Calculated properties

H/Si(111), coverage 1.3 H nm⁻², adsorbed on the clean 2×2 adatom/rest-atom reconstruction, periodic surface cell, 1.53 nm² in area / r2SCAN+rVV10 / q_H from Bader charge analysis, averaged over added H with 1 Si in the first coordination shell: -0.66 e / mean length of the H-Si bonds formed by added H with Si coordination number 1: 1.494 Å
F-adsorbed Ge(100) (θ = 6.3 F/nm², clean starting surface: p(2×2), buckled dimers), periodic surface cell, 1.28 nm² in area / r2SCAN+rVV10 / q_F from Bader charge analysis, averaged over added F with 1 Ge in the first coordination shell: -0.69 e / mean length of the F-Ge bonds formed by added F with Ge coordination number 1: 1.733 Å
rearranged form of bare C54-TiSi2(001), after adsorbing 23.0 H per nm², periodic surface cell, 1.57 nm² in area / r2SCAN+rVV10 (remark: a rebuilt layer, which a real surface needn't reach) / mean Bader charge (added H bonded to 1 Si and 1 Ti): -0.67 e / mean H-Si bond length (added H bonded to 1 Si and 1 Ti): 1.607 Å / mean H-Ti bond length (added H bonded to 1 Si and 1 Ti): 1.920 Å
initially bare wurtzite ZnO(10-10), after adsorbing 4.5 HBr per nm², 1.34 nm² cell / r2SCAN+rVV10 / q_Br from Bader charge analysis, averaged over added Br with 2 Zn in the first coordination shell: -0.55 e / mean length of the Br-Zn bonds formed by added Br with Zn coordination number 2: 2.532 Å